First-principles data

monoclinic HfO2(-111) hydroxylated to 2.3 bridged and 2.3 terminal OH groups/nm², surface Hf atom (bonded to 6 O, and to O of the adsorbate; 1.6 Å below the adsorbate-free surface's top heavy atom) beside intact adsorbed O3, 0.76 nm⁻² coverage | PBEsol ΔSCF on r2SCAN+rVV10 geometries (remark: its lab check passed, but had no case like this; its calibration, in a metal, may not carry over; less sure for a transition metal in a compound) | core-level Hf 4f7/2 binding energy (from the vacuum level of the adsorbate-free surface, calibrated to one measured line): 21.33 eV